## chalcopyrite AgAlSe2, uniaxial strain ∥ [001]: -1%
HLE16 results
direction-averaged optical dielectric constant: 4.886
static refractive index n(0) averaged over directions: 2.210
measured: unstrained AgAlSe2 (chalcopyrite, I-42d): refractive index 2.47

## Zr2Cu3Si (R-3m)
PBEsol results
remark: without LO-TO splitting
ω_max(Γ): 324 cm-1

## WRu (Pmma), cell parameters taken from WPt
HSE06 results
near-Fermi-level density of states (DOS, window half-width ≈ 0.2 eV): 0.914 states/eV per atom
mean magnitude of the group velocity on the Fermi surface: 4.100 10⁵ m/s

## Sc3RhGa2 (P4/mmm)
rVV10 results
near-Fermi-level density of states (DOS, window half-width ≈ 0.2 eV): 0.500 states/eV per atom

## Ta2O5 (Pmmn), biaxial ε_∥ = -1.6%, (100) plane
HSE06 results
theoretical band gap: 3.64 eV
measured: Ta2O5 (phase not stated): band gap 4.0 eV (n-type)

## LiLa2NbO6 (R3)
evGW@r2SCAN results
theoretical band gap: 6.33 eV

## CoPt5 (P4/mmm)
MACE-MPA-0 (machine-learned potential) results
compression modulus: 256 GPa

## BaAuSi (P-6m2)
optPBE-vdW results
E_f: -0.62 eV/atom